{"compound": "LiC2S2", "space_group": "No. 12", "method": "PET-MAD-S 1.6 (machine-learned potential)", "ΔE_f [eV atom⁻¹]": -0.17}
{"compound": "Mg3AgAl3Ge2", "space_group": "No. 189", "method": "DFT (LDA)", "calculated bandgap [eV]": 0.00}